Simulation summary

| Crystal | Symmetry | System | Method | Remark | Defect formation energy [eV] |
|---|---|---|---|---|---|
| GaInN2 | P3m1 | neutral In interstitial (In_i), 36-site supercell, all Δμ = 0 relative to the elemental phases | LDA | doubtful: it includes the strain energy of another functional's geometry | 6.61 |
| Zr2CN | R-3m | neutral C-site vacancy (V_C), 28-site supercell, all Δμ = 0 relative to the elemental phases | PBE | doubtful: it includes the strain energy of another functional's geometry | 1.52 |
| half-Heusler TiCoAs | F-43m | neutral Ti-site vacancy (V_Ti), 24-site supercell, all Δμ = 0 relative to the elemental phases | PET-OMat-S (machine-learned potential) | - | 3.52 |
| Ni4SiGe3 | Pm | neutral Ni-site vacancy (V_Ni) (site 4 of 4), 32-site supercell, all Δμ = 0 relative to the elemental phases | PET-OMat-S (machine-learned potential) | - | 1.25 |
| TiTaAl6 | P4/mmm | neutral Al-on-Ta antisite, 32-atom cell, from the pure elements | PET-OMat-S (machine-learned potential) | - | 1.81 |
| Ti4AlGeC2 | P-6m2 | neutral antisite Al on the Ge sublattice (Al_Ge), biaxial ε∥ = -1.2%, (0001) plane in the ordered lattice's basis, cell size 32 atoms, μi at pure-element values | SevenNet-0 (machine-learned potential) | - | 0.31 |
| MgCu2ZrC2 | P4/mmm | neutral C-site vacancy (V_C), 24-site supercell, all Δμ = 0 relative to the elemental phases | PBE | - | -0.36 |
| HfTeS2 | P2_1/m | neutral Hf-site vacancy (V_Hf), 32-site supercell, all Δμ = 0 relative to the elemental phases | PBE+D3(BJ) | - | 6.31 |
| hcp Ru | P6_3/mmc | neutral C interstitial defect (C_i), 36-site supercell, all Δμ = 0 relative to the elemental phases | AM05 | doubtful: it includes the strain energy of another functional's geometry | 1.66 |
| TiSe | P6_3/mmc | neutral Se-site vacancy (V_Se), supercell size: 36 atoms, chemical potential limit: Ti-rich | PBEsol | - | 1.69 |
| ThCr2Si2 | I4/mmm | neutral H interstitial defect (H_i), 25-site supercell, all Δμ = 0 relative to the elemental phases | r2SCAN | doubtful: it includes the strain energy of another functional's geometry | 0.65 |
| SnSiC2 | P3m1 | neutral Sn-on-Si antisite (site 3 of 3), 36-atom cell, from the pure elements | LDA | doubtful: it includes the strain energy of another functional's geometry | 1.57 |
| Rb2Sn2O3 | R-3m | neutral Rb-site vacancy (V_Rb) (site 2 of 2), 28-site supercell, all Δμ = 0 relative to the elemental phases | PBEsol | doubtful: it includes the strain energy of another functional's geometry | 2.52 |
| InGaPSb | P3m1 | neutral antisite P on the In sublattice (P_In), biaxial ε∥ = -2.4%, (0001) plane in the ordered lattice's basis, cell size 36 atoms, μi at pure-element values | PBE | - | 1.92 |
| SnSi3 | P-4m2 | neutral Si-site vacancy (V_Si) (next to 2 Si and 2 Sn), supercell size: 32 atoms, chemical potential limit: Si-rich | PBE | - | 2.05 |
| GaAl4P3As2 | Cm | neutral As vacancy (next to 1 Al and 3 Ga), 30-atom cell, from the pure elements | SevenNet-l3i5+D3(BJ) (machine-learned potential) | - | 2.76 |
| PdPb2 | I4/mcm | neutral Pb-site vacancy (V_Pb), supercell size: 24 atoms, chemical potential limit: Pb-rich | PBE | doubtful: it includes the strain energy of another functional's geometry | 0.77 |
| BaFe2Al9 | P6/mmm | neutral Fe-site vacancy (V_Fe), 24-site supercell, all Δμ = 0 relative to the elemental phases | LDA | doubtful: it includes the strain energy of another functional's geometry | 1.82 |
| Ba2ZrNbO6 | P4/mmm | neutral Ba-site vacancy (V_Ba), 30-site supercell, all Δμ = 0 relative to the elemental phases | PBE | - | 2.56 |
| TiVS4 | P-3m1 | neutral Ti-site vacancy (v_Ti), -2.4% biaxial (0001) strain, 24-atom supercell, elemental reference states | PET-MAD-S 1.6 (machine-learned potential) | doubtful: it includes the strain energy of another functional's geometry | 7.36 |
| W3MoS8 | P-6m2 | neutral antisite Mo on the W sublattice (Mo_W) (site 2 of 2), 36-site supercell, all Δμ = 0 relative to the elemental phases | PET-OMAD-S (machine-learned potential) | doubtful: it includes the strain energy of another functional's geometry | -0.22 |
| Hf2TiSiO8 | Cmm2 | neutral O vacancy (site 3 of 4), 24-atom cell, from the pure elements | PBE | - | 5.76 |
| fluorite-type CoSi2 | Fm-3m | neutral Si vacancy, 24-atom cell, Si-rich | PET-MAD-S 1.6 (machine-learned potential) | - | 2.48 |
| TiIrO4 | Pmmm | neutral Ir-site vacancy (V_Ir) (site 2 of 2), 24-site supercell, all Δμ = 0 relative to the elemental phases | SevenNet-0 (machine-learned potential) | - | 3.01 |
| SnSi4C5 | R3m | neutral Cu interstitial defect (Cu_i), 40-site supercell, all Δμ = 0 relative to the elemental phases | PBEsol | - | 4.79 |
| Ta3NbC4 | Pmmm | neutral antisite Nb on the Ta sublattice (Nb_Ta) (site 1 of 2), 32-site supercell, all Δμ = 0 relative to the elemental phases | PBEsol | - | 0.04 |
| WGeSi | Pm | neutral W-site vacancy (V_W) (site 4 of 4), 24-site supercell, all Δμ = 0 relative to the elemental phases | PBE | - | 1.84 |
| C15 ZrMo2 | - | neutral antisite Mo on the Zr sublattice (Mo_Zr), supercell size: 24 atoms, chemical potential limit: Zr-rich | LAK | doubtful: it includes the strain energy of another functional's geometry | 1.48 |
| Bi2O2Se | I4/mmm | neutral H interstitial defect (H_i), 25-site supercell, all Δμ = 0 relative to the elemental phases | PBEsol | - | 1.00 |
| In2S3 | R-3c | neutral Cu interstitial, 30-atom cell, In-rich | PBEsol+D3(BJ) | doubtful: it includes the strain energy of another functional's geometry | 1.08 |
| molybdenite (MoS2) | P6_3/mmc | neutral S interstitial (S_i), 24-atom supercell at +0.75% equibiaxial strain parallel to (0001), Mo-rich growth conditions | MACE-MPA-0+D3(BJ) (machine-learned potential) | - | 3.51 |
| Pb4SSeTe2 | Pmm2 | neutral antisite S on the Te sublattice (S_Te) (site 1 of 2), 32-site supercell, all Δμ = 0 relative to the elemental phases | PBE | doubtful: it includes the strain energy of another functional's geometry | -0.24 |